Calculated properties

We ran r2SCAN on neutral Si(Ti) in Ni5SiTi (space group P4/mmm) (28-atom supercell, referenced to the pure elements) and found that its energy of formation is 0.1 eV.

We ran PET-MAD-S 1.6 (machine-learned potential) on neutral In(Mg) in GaInMg2 (space group P4/mmm) (32-atom supercell, referenced to the pure elements) and found that its energy of formation is 0.3 eV.

We ran HSE06 on neutral Vac(O) (next to 3 Mg and 1 Sn) in Mg3O8Sn2Zn (space group Imm2) (28-atom supercell, referenced to the pure elements) and found that its energy of formation is 4.9 eV.

We ran HSE06 on a neutral Al vacancy (13-fold site) in Ir3PtAl4 (space group P4/mmm) (32-atom cell, from the pure elements) (remark: doubtful: it includes the strain energy of another functional's geometry) and found that its energy of formation is 2.8 eV.

We ran SevenNet-l3i5 (machine-learned potential) on neutral Vac(I) in Ba2H3I (space group P-3m1) (24-atom supercell, referenced to the pure elements) and found that its energy of formation is 3.0 eV.

When neutral Vac(Mg) (10-fold site) in Ba2Ge3Mg6 (space group P31m) (33-atom supercell, referenced to the pure elements) is calculated with r2SCAN, the energy of formation is 1.2 eV.

We ran OFR2 on neutral Ge(i) in Ge2Sc2Te5 (space group R3m) (36-atom supercell, referenced to the pure elements) (remark: doubtful: it includes the strain energy of another functional's geometry) and found that its energy of formation is 1.1 eV.

When neutral Vac(Te) (next to 2 Cd and 2 Pb) in Cd5PbS3Te3 (space group Cm) (36-atom supercell, referenced to the pure elements) is calculated with PBEsol, the energy of formation is 0.9 eV.

When a neutral Si-on-Mo antisite in MoSi (space group P4/nmm) (32-atom cell, Mo-rich) is calculated with MACE-MPA-0 (machine-learned potential), the energy of formation is 3.1 eV.

When neutral Vac(Se) (next to 4 Zn) in Cd3S5Se3Zn5 (space group P1) (32-atom supercell, referenced to the pure elements) is calculated with SOGGA (remark: doubtful: it includes the strain energy of another functional's geometry), the energy of formation is 3.9 eV.

When neutral Te(Se) in a sheet of As2SeTe2 (60-atom supercell, referenced to the pure elements) is calculated with LDA, the energy of formation is 0.4 eV.

We ran vdW-DF2 on neutral Vac(H) in CoCs3H6 (space group Fm-3m) (30-atom supercell, referenced to the pure elements) and found that its energy of formation is 0.9 eV.

When neutral Vac(La) in rock-salt LaS (space group Fm-3m) (32-atom cell, S-rich growth conditions) is calculated with r2SCAN+SOC (remark: doubtful: it includes the strain energy of another functional's geometry), the energy of formation is -2.4 eV.

We ran r2SCAN on neutral Vac(Pt) in BaPtTe (space group P63/mmc) (24-atom supercell, referenced to the pure elements) and found that its energy of formation is 0.0 eV.

When neutral Pt(Hf) in HfLa2Pt2Zr (space group C2/c) (24-atom supercell, referenced to the pure elements) is calculated with PBEsol, the energy of formation is 0.0 eV.

When neutral Vac(In) (site 2 of 4) in Al2In2N3Sb (space group Pm) (32-atom supercell, referenced to the pure elements) is calculated with LDA (remark: doubtful: it includes the strain energy of another functional's geometry), the energy of formation is 1.4 eV.